BEEF-vdW on rev-vdW-DF2 geometries gives an ordered monolayer of the amine C12H27N (R-NH2 → RNH2*, R = dodecyl) on bare rutile SnO2(110) (2.33 molecules per nm², 1 per cell) (remark: not checked against measurements; sensitive to the slab's thickness) a reaction energy per molecule relative to the uncoated surface and gas-phase molecules (negative = favorable) of -2.30 eV. rev-vdW-DF2 gives an ordered monolayer of the phosphonic acid C6H7O3P (R-PO(OH)2 → RPO3* + H2, R = phenyl) on clean silver (111) surface (1-molecule cell, 3.47 molecules/nm²) (remark: not checked against measurements) a reaction energy per molecule relative to the uncoated surface and gas-phase molecules (negative = favorable) of -0.21 eV, a grafting energy per unit area from the vapour onto the ungrafted surface (negative = favourable) of -0.7 eV/nm² and a substrate work function before coating of 4.76 eV. r²SCAN+rVV10 on rev-vdW-DF2 geometries gives an ordered monolayer of the phosphonic acid C7H9O3P (R-PO(OH)2 → RPO3H* + ½ H2, R = benzyl) on clean rhodium (111) surface (2-molecule cell, 4.02 molecules/nm²) (remark: not checked against measurements) a reaction energy per molecule relative to the uncoated surface and gas-phase molecules (negative = favorable) of -2.14 eV and a substrate work function before coating of 5.25 eV. r²SCAN+rVV10 on rev-vdW-DF2 geometries predicts that an ordered monolayer of the aminosilane C10H16F9NSi (O-H* + R-SiMe2(NMe2) → O-SiMe2R* + HNMe2, R = 1H,1H,2H,2H-perfluorohexyl) on β-Si3N4(0001) substrate with 6.0 OH sites/nm² and 6.0 NH sites/nm² (1-molecule cell, 2 molecules/nm²) (remark: not checked against measurements; the uncoated surface has a lower, rebuilt form) has a reaction energy per molecule relative to the uncoated surface and gas-phase molecules (negative = favorable) of -1.23 eV. optB88-vdW on rev-vdW-DF2 geometries predicts that an ordered monolayer of the phosphonic acid C18H39O3P (R-PO(OH)2 → RPO3H* + ½ H2, R = octadecyl) on bare WC(0001), ending in W (1-molecule cell, 3.42 molecules/nm²) (remark: not checked against measurements) has a reaction energy per molecule relative to the uncoated surface and gas-phase molecules (negative = favorable) of -4.73 eV. optB88-vdW on rev-vdW-DF2 geometries predicts that an ordered monolayer of the alkyne C20H38 (R-C≡CH → RCC* + ½ H2, R = octadecyl) on pristine (100) face of TiN (1-molecule cell, 3.74 molecules/nm²) (remark: not checked against measurements) has a reaction energy per molecule relative to the uncoated surface and gas-phase molecules (negative = favorable) of -2.50 eV. BEEF-vdW on rev-vdW-DF2 geometries gives an ordered monolayer of the sulfonic acid C12H26O3S (R-SO3H → RSO3* + H*, R = dodecyl, H* on a surface anion) on clean β-Ga2O3(010) slab (3-molecule cell, 4.37 molecules/nm²) (remark: not checked against measurements; the uncoated surface has a lower, rebuilt form) a reaction energy per molecule relative to the uncoated surface and gas-phase molecules (negative = favorable) of -3.03 eV. r²SCAN+rVV10 on rev-vdW-DF2 geometries predicts that an ordered monolayer of the thiol C18H38S (R-SH → RS* + ½ H2, R = octadecyl) on clean rhenium (0001) surface (1-molecule cell, 3.81 molecules/nm²) (remark: not checked against measurements) has a reaction energy per molecule relative to the uncoated surface and gas-phase molecules (negative = favorable) of -3.73 eV and a substrate work function before coating of 5.18 eV. optB88-vdW on rev-vdW-DF2 geometries predicts that an ordered monolayer of the carboxylic acid C13H10O2 (R-COOH → RCOO* + H*, R = biphenyl-4-yl, H* on a surface anion) on pristine (10-10) face of AlN (1-molecule cell, 3.24 molecules/nm²) (remark: not checked against measurements) has a reaction energy per molecule relative to the uncoated surface and gas-phase molecules (negative = favorable) of -5.63 eV. rev-vdW-DF2 predicts that an ordered monolayer of the sulfonic acid C6H6O3S (R-SO3H → RSO3* + H*, R = phenyl, H* on a surface anion) on clean rutile GeO2(110) (2-molecule cell, 3.74 molecules/nm²) (remark: not checked against measurements; sensitive to the slab's thickness) has a reaction energy per molecule relative to the uncoated surface and gas-phase molecules (negative = favorable) of -2.25 eV and a grafting energy per unit area from the vapour onto the ungrafted surface (negative = favourable) of -8.4 eV/nm². optB88-vdW on rev-vdW-DF2 geometries gives an ordered monolayer of the sulfonic acid C10H5F17O3S (R-SO3H → RSO3* + H*, R = 1H,1H,2H,2H-perfluorodecyl, H* on a surface anion) on clean (101) facet of anatase-phase TiO2 (2-molecule cell, 3.45 molecules/nm²) (remark: not checked against measurements) a reaction energy per molecule relative to the uncoated surface and gas-phase molecules (negative = favorable) of -3.03 eV. rev-vdW-DF2 gives an ordered monolayer of the phosphonic acid C11H25O3P (R-PO(OH)2 → RPO3H* + ½ H2, R = undecyl) on clean aluminum (111) surface (1-molecule cell, 3.63 molecules/nm²) (remark: not checked against measurements; a thicker slab binds a little more weakly) a reaction energy per molecule relative to the uncoated surface and gas-phase molecules (negative = favorable) of -3.34 eV and a grafting energy per unit area from the vapour onto the ungrafted surface (negative = favourable) of -12.1 eV/nm². rev-vdW-DF2 gives an ordered monolayer of the phosphonic acid C6H2F5O3P (R-PO(OH)2 → RPO3H* + H*, R = pentafluorophenyl, H* on a surface anion) on pristine m-HfO2(-111) (3-molecule cell, 3.44 molecules/nm²) (remark: not checked against measurements) a reaction energy per molecule relative to the uncoated surface and gas-phase molecules (negative = favorable) of -3.48 eV and a grafting energy per unit area from the vapour onto the ungrafted surface (negative = favourable) of -11.9 eV/nm². BEEF-vdW on rev-vdW-DF2 geometries gives an ordered monolayer of the amine C10H6F17N (R-NH2 → RNH2*, R = 1H,1H,2H,2H-perfluorodecyl) on unpassivated (0001) face of hexagonal La2O3 (2-molecule cell, 2.99 molecules/nm²) (remark: not checked against measurements) a reaction energy per molecule relative to the uncoated surface and gas-phase molecules (negative = favorable) of -1.41 eV. r²SCAN+rVV10 on rev-vdW-DF2 geometries predicts that an ordered monolayer of the aminosilane C10H12F5NSi (O-H* + R-SiMe2(NMe2) → O-SiMe2R* + HNMe2, R = pentafluorophenyl) on α-quartz SiO2(0001) with a surface concentration of geminal silanols of 9.7 × 10¹⁴ cm⁻² (2-molecule cell, 1.95 molecules/nm²) (remark: not checked against measurements) has a reaction energy per molecule relative to the uncoated surface and gas-phase molecules (negative = favorable) of -0.96 eV. rev-vdW-DF2 predicts that an ordered monolayer of the carboxylic acid C7H5F9O2 (R-COOH → RCOO* + H*, R = 1H,1H,2H,2H-perfluorohexyl, H* on a surface anion) on pristine (10-10) surface of wurtzite ZnO (1-molecule cell, 2.98 molecules/nm²) (remark: not checked against measurements) has a reaction energy per molecule relative to the uncoated surface and gas-phase molecules (negative = favorable) of -2.81 eV and a grafting energy per unit area from the vapour onto the ungrafted surface (negative = favourable) of -8.4 eV/nm². BEEF-vdW on rev-vdW-DF2 geometries gives an ordered monolayer of the thiol C6H6S (R-SH → RS* + H*, R = phenyl, H* on a surface anion) on pristine m-ZrO2(001) (2-molecule cell, 2.48 molecules/nm²) (remark: not checked against measurements; the surface may rebuild to a lower form) a reaction energy per molecule relative to the uncoated surface and gas-phase molecules (negative = favorable) of -1.19 eV. BEEF-vdW on rev-vdW-DF2 geometries gives an ordered monolayer of the alkene C14H28 (Si-H* + R-CH=CH2 → Si-CH2CH2R*, R = dodecyl) on Si(110):H (1 H per topmost Si) (2-molecule cell, 4.79 molecules/nm²) (remark: not checked against measurements) a reaction energy per molecule relative to the uncoated surface and gas-phase molecules (negative = favorable) of -1.78 eV. rev-vdW-DF2 gives an ordered monolayer of the carboxylic acid C3H6O2 (R-COOH → RCOO* + ½ H2, R = ethyl) on clean gold (111) surface (2-molecule cell, 3.92 molecules/nm²) (remark: not checked against measurements; without the herringbone reconstruction) a reaction energy per molecule relative to the uncoated surface and gas-phase molecules (negative = favorable) of 0.13 eV, a grafting energy per unit area from the vapour onto the ungrafted surface (negative = favourable) of 0.5 eV/nm² and a substrate work function before coating of 5.49 eV. r²SCAN+rVV10 on rev-vdW-DF2 geometries predicts that an ordered monolayer of the thiol C7H8S (R-SH → RS* + ½ H2, R = benzyl) on clean iridium (111) surface (2-molecule cell, 3.93 molecules/nm²) (remark: not checked against measurements; a thicker slab probably binds a little more strongly) has a reaction energy per molecule relative to the uncoated surface and gas-phase molecules (negative = favorable) of -2.33 eV. rev-vdW-DF2 predicts that an ordered monolayer of the phosphonic acid C12H27O3P (R-PO(OH)2 → RPO3H* + H*, R = dodecyl, H* on a surface anion) on pristine (110) face of RuO2 (2-molecule cell, 5.1 molecules/nm²) (remark: not checked against measurements; r2SCAN+rVV10's magnetism here may be an artefact; not every molecule is bonded to the surface; protons moved, so the layer isn't quite the equation's product; without spin, though the layer may be magnetic) has a reaction energy per molecule relative to the uncoated surface and gas-phase molecules (negative = favorable) of -3.32 eV and a grafting energy per unit area from the vapour onto the ungrafted surface (negative = favourable) of -16.9 eV/nm². BEEF-vdW on rev-vdW-DF2 geometries predicts that an ordered monolayer of the phosphonic acid C8H19O3P (R-PO(OH)2 → RPO3H* + ½ H2, R = octyl) on bare Cu(110) (3.72 molecules per nm², 1 per cell) (remark: not checked against measurements; a thicker slab binds a little more weakly) has a reaction energy per molecule relative to the uncoated surface and gas-phase molecules (negative = favorable) of -1.90 eV. optB88-vdW on rev-vdW-DF2 geometries gives an ordered monolayer of the carboxylic acid C7H5F9O2 (R-COOH → RCOO* + ½ H2, R = 1H,1H,2H,2H-perfluorohexyl) on bare Ta(110) (3.26 molecules per nm², 1 per cell) (remark: not checked against measurements; a carboxylate has bent over, and binds through its carbon too) a reaction energy per molecule relative to the uncoated surface and gas-phase molecules (negative = favorable) of -4.39 eV. r²SCAN+rVV10 on rev-vdW-DF2 geometries predicts that an ordered monolayer of the carboxylic acid C12H25NO2 (R-COOH → RCOO* + H*, R = 11-aminoundecyl, H* on a surface anion) on bare α-Al2O3(0001) (3.41 molecules per nm², 2 per cell) (remark: not checked against measurements) has a reaction energy per molecule relative to the uncoated surface and gas-phase molecules (negative = favorable) of -3.35 eV.